DFT results

Q: What does r2SCAN give for LiCaAu [Pnma]?
A: The net magnetic moment μ is 0.0 μB per atom.

Q: What does r2SCAN+rVV10 give for SrPdIn [Pnma]?
A: The net magnetic moment μ is 0.0 μB per atom.